Simulation summary

crystal; space group; system; experiment; theory; remark; result
trigonal CaAs2O6; P-31m, no. 162; -; refractive index 1.629 (at 589 nm, least principal value); DFT (PBEsol); -; "relative permittivity ε_r (electronic contribution, averaged over directions) 3.632; direction-averaged n(0) 1.906; n_e − n_o -0.195"
chalcopyrite ZnSiP2; I-42d, no. 122; -1% [110] uniaxial strain; unstrained ZnSiP2 (I-42d): electronic permittivity 9.68 (along c, 300 K, infrared reflectivity), refractive index 3.31 (at 600 nm, in the basal plane, 300 K); DFT (PBEsol); doubtful; "relative permittivity ε_r (electronic contribution, averaged over directions) 10.84; direction-averaged n(0) 3.293"